DFT results

crystal & case & functional & remark & result \\
\hline
pair of neutral Ga and Ta atoms in vacuum & lowest electronic state found, classical scattering by the repulsive part of the potential, by centre-of-mass energy & scalar-relativistic r2SCAN & not checked against measurements & MTCS at 100 eV 4.46 Å²; MTCS at 300 eV 2.85 Å²; MTCS at 1000 eV 1.63 Å²; MTCS at 3000 eV 0.918 Å² \\
Pca2₁ ZrO$_2$ with 6.25% Al on cation sites, compensated by vacancies on 1.56% of O sites & (111) film at 0% biaxial strain, one quasi-random Zr30Al2O63 cell & r2SCAN+rVV10 & - & mean Born dynamical charge of Al 3.37 e; mean Born dynamical charge of Zr 5.33 e; mean Born dynamical charge of O -2.64 e \\
4H-SiC (P63mc) with Sb on 0.781% of the Si sites (3.8×10²⁰ cm⁻³) & periodic array of neutral dopants, site beside 4 C (hexagonal), at the undoped r2SCAN lattice, site symmetry 3m, no spin-orbit coupling & TASK on r2SCAN geometries & the same calculation in HSE06 missed its lab check; another form is close in energy, and other methods may prefer it & theoretical change in the gap between the host-like VBM and CBM on doping -0.031 eV \\
tetragonal (P42/nmc) HfO2 with La on 6.25% of the cation sites and compensating vacancies on 1.56% of the O sites & clamped to the polar phase's (001) plane at -1% biaxial strain, in its own lowest orientation, one quasi-random Hf30La2O63 cell & r2SCAN+rVV10 & the tetragonal cell is distorted, and is tetragonal only on average & crystallographic density 10.300 g/cm^3; ω$_{eff}$ of the polar phonons 262 cm⁻¹ \\
aqueous cleavage of the Si-O bond of SiF2-O in the ring SiF2O(SiH2O)3 (a cluster model of SiO2) by HF with H3O⁺ & 3 further explicit waters, etchant at 1 mol/L, its parts already together, associative path & ωB97M-V/SMD//B3LYP-D4 & this method missed its lab check & ΔG of the reactant complex vs. separated reactants (25 °C) 36.8 kJ mol⁻¹; Gibbs free energy of the first transition state (Si-F bond formation and H transfer) relative to the separated reactants at 25 °C 53.0 kJ mol⁻¹; Gibbs free energy of the first intermediate (adduct) relative to the separated reactants at 25 °C 36.0 kJ mol⁻¹; second-intermediate free energy referenced to the free reactants (adduct, 25 °C) 47.0 kJ mol⁻¹; relative Gibbs energy of intermediate 3 (adduct, 25 °C, separated reactants = 0) 49.7 kJ mol⁻¹; ΔG of the product complex vs. separated reactants (25 °C) 40.0 kJ mol⁻¹ \\
bond scission in CH$_2$NH$_2$* yielding CHNH$_2$* + H* on Si-terminated HfSi(210) (axes chosen so that b < c < a) & - & optB88-vdW//rev-vdW-DF2 & the same calculation in rev-vdW-DF2 missed its lab check & barrier height from the adsorbed reactant to the transition state 0.84 eV \\
silicon oxycarbide (amorphous, 9 at% C, 0 at% H, model formula Si$_{42}$C$_{10}$O$_{64}$) & reaction Si-O + HF → Si-F + H-O of one molecule with one Si-O bond, at one 1.68 Å bond picked for a low product, with the attacked Si bonded to 3 O and 1 C, and the leaving O to 2 Si at an angle of 125° to the bond & PBE0-D3(BJ) on r2SCAN+rVV10 geometries & not checked against measurements; the glass is a bond-switching model & relative energy ΔE of the reactant complex (free gas + empty glass = 0) -0.37 eV \\
amorphous In-Ga oxide (In:Ga = 1:1) & O atom (bonded to 1 In and 2 Ga at 1.85 to 2.14 Å), defect-free, quenched sample 3 & r2SCAN with semicore states & such values missed their lab check; a learned potential made the glass & electric quadrupole coupling constant C_Q of the O-17 nucleus 5.71 MHz \\
a Ge dangling bond (backed by three O) near the interface of GeO2 on Ge(001) & 3.7 Å into the amorphous GeO2 from interface 2, total charge 0, reaction: Ge-H + HF → Ge-F + H2 & RPBE & one path at one site in one model; not checked against measurements & E$_{IS}$ − [E(neutral passivated site) + E(HF, gas)] 0.15 eV; transition-state energy relative to the isolated neutral passivated site and gas-phase HF 1.92 eV; FS energy vs. lone neutral passivated center and HF(g) 0.02 eV; reaction energy from isolated reactants to isolated products -0.06 eV \\
the aqueous cleavage of the Si-O bond of Si(OSiH3)2(OH)-OSiH3 (a cluster model of SiO2) by HF with acetic acid & 3 further explicit waters, etchant at 1 mol/L, its parts already together, associative path & r2SCAN-D4/SMD//B3LYP-D4 & this method missed its lab check & ΔG of the reactant complex vs. separated reactants (25 °C) 14.7 kJ mol⁻¹; Gibbs free energy of the first transition state (Si-F bond formation and H transfer) relative to the separated reactants at 25 °C 42.5 kJ mol⁻¹; Gibbs free energy of the first intermediate (adduct) relative to the separated reactants at 25 °C 31.4 kJ mol⁻¹; second-intermediate free energy referenced to the free reactants (adduct, 25 °C) 40.5 kJ mol⁻¹; ΔG of the product complex vs. separated reactants (25 °C) 17.1 kJ mol⁻¹ \\
aqueous [ZrCl$_3$(OH)$_2$(H$_2$O)]⁻ ion & octahedral, singlet & B3LYP-D4/C-PCM with no outer waters & - & d(O–H) of the most positively charged hydrogen 0.971 Å; vibrational zero-point energy 133.4 kJ mol⁻¹; zirconium coordination number (CN) 6 \\
MgI⁻ formation by electron attachment to gas-phase MgI$_2$ with loss of a neutral iodine atom & - & B2GP-PLYP-D3(BJ)//ωB97X-D3(BJ) & not checked against measurements & thermochemical threshold at 0 K 1.67 eV \\
wurtzite-structure AlN containing 16.7 at.% zinc and 16.7 at.% zirconium relative to total cations & stress-free, one quasi-random Al32Zn8Zr8N48 cell & r2SCAN+rVV10 & - & effective coordination number of nitrogen 3.8; mean N bond length 1.938 Å \\
clean (111) surface of copper & reaction [C2H5O]* + Hf(NEtMe)4 → NEtMe* + [C2H5O]Hf(NEtMe)3 (Hf(NEtMe)4 = tetrakis(ethylmethylamido)hafnium) at a full inhibitor layer of ethanol (bound by EtOH → C2H5O* + ½ H2; 4.7 per nm²), less one molecule per cell,, 1.48 nm² cell, gas at 10 Pa & transition-state theory on r2SCAN+rVV10 & not checked against measurements; with estimated vibrations & log10(A / s⁻¹) for the reaction from the adsorbed state at 250 °C 12.4; log10 of the rate constant from the adsorbed state in s⁻¹ at 250 °C 2.2 \\
TiN(111), with a full layer of O in the places of the next N, and H on one O in three & bis(cyclopentadienyl)cobalt adsorbed, 0.93 nm² cell, gas at 10 Pa & transition-state theory on r2SCAN+rVV10 & not checked against measurements & log10 of the equilibrium site occupancy (fraction of sites) by the intact molecule at 250 °C, neglecting reactions -5.7 \\
amorphous SiO2 with 4.1 OH per nm² & etch step (*O)2SiF2 + CF2(g) → (*O)SiF2-CF2-*O (CF2 inserting into the Si-O back bond; once the site has reacted with 1 HF), at a site with one Si that starts bonded to F at 1.57, F at 1.58, O at 1.59 and O at 1.61 Å, whose 1.61 Å bond breaks, 1.45 nm² cell & r2SCAN+rVV10 & one patch of a glass that a learned potential made; one site of one small amorphous model; the surface is metastable, as it has a lower form & theoretical E$_g$ of the thin slab before reaction, surface states included 6.33 eV; theoretical energy gap E$_g$ of the thin slab with its surface states after reaction, before product desorption 6.31 eV \\